[r2SCAN+U] trigonal chromium potassium sulfate [P-3]: shear modulus = 28.1 GPa, Young's modulus = 64.5 GPa, Poisson ratio = 0.15, density = 2.97 g/cm³, hydrostatic bulk modulus = 26.9 GPa, universal anisotropy index = 1.6
[r2SCAN+rVV10] triclinic C7H8ClNO6 [P-1]: shear modulus = 6.9 GPa, Young's modulus = 18.3 GPa, Poisson ratio = 0.32, density = 1.83 g/cm³, hydrostatic bulk modulus = 15.1 GPa, universal anisotropy index = 3.8
[r²SCAN] tetragonal Ti2CO [I4_1/amd]: shear modulus = 168 GPa, Young's modulus = 409 GPa, Poisson ratio = 0.22, density = 5.16 g/cm³, hydrostatic bulk modulus = 237 GPa, universal anisotropy index = 0.15
[r2SCAN+rVV10] orthorhombic Sr4Rh [Cmce]: shear modulus = 9.6 GPa, Young's modulus = 24.2 GPa, Poisson ratio = 0.26, density = 3.43 g/cm³, hydrostatic bulk modulus = 16.4 GPa, universal anisotropy index = 0.40
[r²SCAN] rhombohedral ZrTaC2 [R-3m]: shear modulus = 209 GPa, Young's modulus = 503 GPa, Poisson ratio = 0.20, density = 10.3 g/cm³, hydrostatic bulk modulus = 284 GPa, universal anisotropy index = 0.09
[r²SCAN] rhombohedral Sc3HfRh4 [R-3m]: shear modulus = 26.8 GPa, Young's modulus = 76.1 GPa, Poisson ratio = 0.42, density = 8.97 g/cm³, hydrostatic bulk modulus = 159 GPa, universal anisotropy index = 7.0
[r²SCAN] tetragonal Sr2Pd4SnAs3 [P-4m2]: shear modulus = 25.8 GPa, Young's modulus = 70.8 GPa, Poisson ratio = 0.37, density = 7.58 g/cm³, hydrostatic bulk modulus = 89.6 GPa, universal anisotropy index = 0.45
[r2SCAN+rVV10] orthorhombic gold difluoride [Cmce]: shear modulus = 14.7 GPa, Young's modulus = 40.3 GPa, Poisson ratio = 0.37, density = 8.77 g/cm³, hydrostatic bulk modulus = 45.3 GPa, universal anisotropy index = 2.0
[r²SCAN] monoclinic MnCu6Zn [C2/m]: shear modulus = 56.7 GPa, Young's modulus = 150 GPa, Poisson ratio = 0.33, density = 8.62 g/cm³, hydrostatic bulk modulus = 143 GPa, universal anisotropy index = 2.0
[r2SCAN+rVV10] CuSe3I [R-3m]: shear modulus = 14.2 GPa, Young's modulus = 36.0 GPa, Poisson ratio = 0.26, density = 5.26 g/cm³, hydrostatic bulk modulus = 22.7 GPa, universal anisotropy index = 0.78
[r²SCAN] tetragonal TiNb4Mn5 [P4/mmm]: shear modulus = 102 GPa, Young's modulus = 265 GPa, Poisson ratio = 0.30, density = 8.25 g/cm³, hydrostatic bulk modulus = 223 GPa, universal anisotropy index = 0.87
[r²SCAN] hexagonal ThNi2Al3 [P6/mmm]: shear modulus = 83.8 GPa, Young's modulus = 207 GPa, Poisson ratio = 0.24, density = 7.27 g/cm³, hydrostatic bulk modulus = 132 GPa, universal anisotropy index = 0.08